Calculated properties

Task: estimate the vdW-DF-cx result for Ti4Au4Al3Tl in P-43m (remark: doubtful: it includes the strain energy of another functional's geometry).
Answer: formation energy from the elements -0.34 eV/atom

Q: What does HSE06 give for LiSnS2(10-10) in R-3m (thickness t = 4.3 Å) (remark: doubtful: a label or description may not fit the structure that was computed)?
A: The conduction band minimum below the vacuum level is 4.41 eV.

Task: estimate the PBEsol result for Ca substituting for Ta in MgTa2O6 in P42/mnm (1 in 8).
Answer: a 4.767 angstrom, lattice constant c 9.327 angstrom, average bond length at the dopant site (6 nearest neighbors) 2.246 angstrom and ΔV/V (per-atom volumes) 3.244 %

Q: What does PBEsol give for a Sc dopant on a Ta site (Sc_Ta) in TaCo2Cu in P4/mmm (1/8 substitution) (remark: doubtful: the average over energy may be far from the value at the Fermi level itself, and can even change the other way)?
A: The density of states within about 0.4 eV of the Fermi energy is 0.602 states/eV per atom.